{"formula": "TiMn2Ga", "sg": "Fm-3m", "case": "(001) biaxial strain, ε = +2.4%", "xc": "PBEsol", "remark": "doubtful; without LO-TO splitting", "top optical phonon [cm-1]": 285}
{"formula": "K2CdSiS4", "sg": "C2", "xc": "HSE06", "remark": "without LO-TO splitting", "top optical phonon [cm-1]": 516}
{"formula": "ordered LiTaSe0.5S1.5", "sg": "P3m1", "case": "+1.5% [1-100] uniaxial strain", "xc": "PBEsol", "remark": "without LO-TO splitting", "top optical phonon [cm-1]": 449}
{"formula": "Ca2MgAsClI2", "sg": "Pm", "xc": "PBEsol", "remark": "without LO-TO splitting", "top optical phonon [cm-1]": 330}